DFT results

compound, case, theory, remark, mixing energy relative to isostructural GeCrTe3 and SnCrTe3 sheets [meV atom⁻¹]
SnGeCr2Te6, free-standing 2D crystal, LDA, doubtful: the cell and its end members may not have kept one structure, 3.871